Calculated properties

- K2PtCl6-type rubidium hexachlorotitanate(IV): vdW-DF Voigt–Reuss–Hill shear modulus 6.95 GPa, aggregate Young's modulus Y (VRH) 18.04 GPa, elastic tensor component C11 20.76 GPa, elastic tensor component C12 11.94 GPa, elastic tensor component C44 9.43 GPa, Hill-averaged Poisson ratio 0.298